At the rev-vdW-DF2//r2SCAN+rVV10 level, the etch step (*O)2SiF2 + ClF3(g) → (*O)SiF3 + *OClF2 (ClF3 breaking the Si-O back bond; once the site has reacted with 1 HF) on amorphous SiO2 with 4.1 × 10¹⁴ F atoms/cm² (1.45 nm² slab cell, reaction at the Si with starting bonds of 1.56 and 1.57 Å to F and 1.60 and 1.60 Å to O, of which the 1.60 Å one is cleaved) (remark: r2SCAN+rVV10 missed its lab check on barriers; a lower path may exist; one patch of a glass that a learned potential made; one site of one small amorphous model; the surface is metastable, as it has a lower form) shows an activation barrier (from the adsorbed state) of 0.63 eV, a transition-state energy (relative to the separated reactants) of 0.26 eV, a reverse barrier of 0.59 eV and an overall barrier (largest rise from any state to a later one) of 0.63 eV. According to r2SCAN on r2SCAN+rVV10 geometries, a Cl atom (in Cl3Hf; bonded to Hf, and to In of the surface) of reacted HfCl4 (split into Cl3Hf (on In and O) and Cl (on In)) on OH-terminated bixbyite In2O3(111) with a bridging OH density of 3.4 nm⁻² (adsorbed at an areal density of 0.56/nm²) (remark: other products may be lower) has a Bader charge of Cl (ground state) of -0.66 e, a Bader charge of Cl (with the core hole, counting its charge) of 0.04 e and an adsorbate's gain of Bader electrons with the core hole (which overstates the charge transfer) of 0.25. At the r2SCAN+rVV10 level, the reaction GeCl2(g) → GeCl2* (addition to dangling bonds; the Ge atom bridges the two sites) at two bonded surface atoms (bare Ge and bare Ge) on H-covered Ge(110) surface, apart from the reacting sites (1.36 nm² surface cell) shows a Ge-Ge distance at the transition state (a bond that the reaction forms, shorter of two) of 2.63 Å, a Ge-Ge distance at the transition state (a bond that the reaction forms, longer of two) of 3.19 Å and a lower bound on the transition state's imaginary frequency of 39 cm-1. At the RPBE level, C at the coincidence boundary between Cu (111) and W (110) (one impurity atom per 1.11 nm², near-coincidence match of 10:8 surface cells, in-plane rotation 5.3°, misfit accommodated by straining the tungsten -0.3% and -2.3%) (remark: the same calculation in r2SCAN missed its lab check; an idealized interface, with no sites tried inside the W; the conductor would break within itself first) shows a Rice-Wang change in the work of separation per solute atom (negative if embrittling) (solute on the W fracture surface) of -0.87 eV. At the hybrid DFT (HSE06) level, the Ca_Al–Si_Al center in α-Al2O3 [No. 167] (charge-state-specific ground-state geometry) (remark: its two charges lie on unlike sites or axes; not checked against measurements) shows a transition level above the valence band top at a hydrostatic volume change of -1.5% (0/-2) of 7.526 eV, a transition level above the valence band top at a hydrostatic volume change of +1.5% (0/-2) of 7.205 eV, a transition level above the valence band top at -2% biaxial strain in the (001) plane (0/-2) of 7.688 eV, a transition level above the valence band top at +2% biaxial strain in the (001) plane (0/-2) of 6.790 eV, a transition level above the valence band top at -1% strain under uniaxial stress along [100] in the most favourable orientation (0/-2) of 7.413 eV and a transition level above the valence band top at +1% strain under uniaxial stress along [100] in the most favourable orientation (0/-2) of 7.252 eV. At the rev-vdW-DF2 level, the reaction Ru(C2H5)Cp(CO)2* + O* → Ru(CH3CH)Cp(CO)2* + OH* on Ru(10-15) precovered with 5.9 O per nm² (surface cell area 1.69 nm²) (remark: the layer rearranges into a higher form than its reference, and a lower one may exist; the search may have missed a lower arrangement of the layer) shows a C-H distance in the transition state (breaking bond) of 1.35 Å, a H-O distance in the transition state (forming bond) of 1.34 Å, a magnitude of the transition state's imaginary frequency (rigid slab) of 1421 cm-1, a net Bader charge on the adsorbate in the transition state of -1.47 e and a zero-point correction to the forward barrier of -0.18 eV. According to rev-vdW-DF2 on r2SCAN+rVV10 geometries, single Pb atom on freestanding pristine monolayer InSe (remark: not checked against measurements) has a barrier to pass through the sheet from where it lands of 1.60 eV. At the DFT (r2SCAN) level, an O atom (bonded to 2 In and 2 Zn; 2.83 Å from the defect) at interstitial H (charge -1; as a hydroxyl; nearest metals In at 2.5 Å, In at 2.6 Å, In at 2.8 Å, In at 2.9 Å and In at 3.3 Å) in amorphous In-Zn mixed oxide with a molar In-to-Zn ratio of 1:2 (remark: such values missed their lab check; a learned potential made the glass; metals trap two of the electrons, and in HSE06 such forms are almost never as stable as charge +1; includes a lasting rearrangement of the glass) shows a quadrupole coupling C_Q of ¹⁷O of -0.96 MHz and a field-gradient asymmetry η of 0.42.